{"formula": "Sr4Ag7Se8", "sg": "P3m1", "xc": "DFT-r2SCAN", "formation energy from the elements [eV per atom]": -1.04}
{"formula": "Mg3Rh2Pt2Hg2H", "sg": "I4/mmm", "xc": "DFT-PBEsol", "formation energy from the elements [eV per atom]": -0.36}
{"formula": "HfPtGe", "sg": "P63mc", "xc": "r2SCANh", "formation energy from the elements [eV per atom]": -1.10}
{"formula": "Na3Ta7O19", "sg": "P63/m", "case": "spin polarisation off", "xc": "DFT-r2SCAN", "formation energy from the elements [eV per atom]": -2.89}
{"formula": "AgCuHgGeS4", "sg": "I-4", "xc": "DFT-HSE06", "formation energy from the elements [eV per atom]": -0.36}
{"formula": "In2BiP", "sg": "I-42d", "xc": "r2SCAN+rVV10", "formation energy from the elements [eV per atom]": -0.16}
{"formula": "ZrMnGe", "sg": "I4/mmm", "xc": "DFT-r2SCAN", "formation energy from the elements [eV per atom]": -0.67}
{"formula": "La5Tl3", "sg": "P4/ncc", "xc": "DFT-r2SCAN", "formation energy from the elements [eV per atom]": -0.47}
{"formula": "TcBe4Si", "sg": "F-43m", "xc": "DFT-r2SCAN", "formation energy from the elements [eV per atom]": -0.24}
{"formula": "RhPtAs", "sg": "P-62m", "xc": "DFT-r2SCAN", "formation energy from the elements [eV per atom]": -0.32}
{"formula": "Ba2AgSi3", "sg": "Fddd", "xc": "DFT-r2SCAN", "formation energy from the elements [eV per atom]": -0.52}
{"formula": "Ga3V5O12", "sg": "I212121", "xc": "r2SCAN+U", "formation energy from the elements [eV per atom]": -2.38}
{"formula": "Sc17Ti4Ta4C21", "sg": "P-1", "xc": "DFT-r2SCAN", "formation energy from the elements [eV per atom]": -0.72}
{"formula": "Pd5SnP", "sg": "P4/mmm", "xc": "DFT-r2SCAN", "formation energy from the elements [eV per atom]": -0.55}
{"formula": "FeGaB", "sg": "Cmcm", "xc": "DFT-r2SCAN", "formation energy from the elements [eV per atom]": 0.00}
{"formula": "FeRhIrGe", "sg": "I-4m2", "xc": "DFT-r2SCAN", "formation energy from the elements [eV per atom]": -0.29}
{"formula": "Ca6La14Sn7GeO42", "sg": "R3", "xc": "DFT-HSE06", "formation energy from the elements [eV per atom]": -2.82}
{"formula": "Cs2NiAlMo4O16", "sg": "P-1", "xc": "r2SCAN+U", "formation energy from the elements [eV per atom]": -2.07}
{"formula": "ZrBi2", "sg": "Pnma", "xc": "r2SCAN+rVV10", "formation energy from the elements [eV per atom]": -0.36}
{"formula": "MgHg2Se3", "sg": "Imm2", "xc": "r2SCAN+rVV10", "formation energy from the elements [eV per atom]": -0.62}
{"formula": "Ge2AsTe3I", "sg": "R-3m", "xc": "r2SCAN+D4", "formation energy from the elements [eV per atom]": -0.05}
{"formula": "2H-CrS2", "sg": "P63/mmc", "xc": "r2SCAN+rVV10", "formation energy from the elements [eV per atom]": -0.71}
{"formula": "Ba2ZnO2Te", "sg": "P4/mmm", "xc": "DFT-HSE06", "formation energy from the elements [eV per atom]": -2.00}
{"formula": "Ba4Ge3O10", "sg": "P2/c", "xc": "DFT-r2SCAN", "formation energy from the elements [eV per atom]": -2.54}
{"formula": "KNa7Ba4Mg4(PO4)8", "sg": "P1", "xc": "DFT-r2SCAN", "formation energy from the elements [eV per atom]": -2.81}
{"formula": "La2YMgO5Cl", "sg": "Pcca", "xc": "r2SCAN+rVV10", "formation energy from the elements [eV per atom]": -3.52}
{"formula": "Zn4Re2Te5O26", "sg": "P-3", "xc": "HSEsol", "formation energy from the elements [eV per atom]": -1.19}
{"formula": "Pt2ZnAl", "sg": "P4/mmm", "xc": "DFT-r2SCAN", "formation energy from the elements [eV per atom]": -0.86}
{"formula": "Gd12Al16Si3O48", "sg": "R3", "xc": "DFT-r2SCAN", "formation energy from the elements [eV per atom]": -3.46}
{"formula": "MgAu2SnO4", "sg": "Pnnm", "xc": "DFT-HSE06", "formation energy from the elements [eV per atom]": -1.31}
{"formula": "MoSbAsTe2", "sg": "P3m1", "xc": "HSE06+D3", "formation energy from the elements [eV per atom]": -0.10}
{"formula": "Ti4F15", "sg": "P21", "xc": "r2SCAN+U+rVV10", "formation energy from the elements [eV per atom]": -3.57}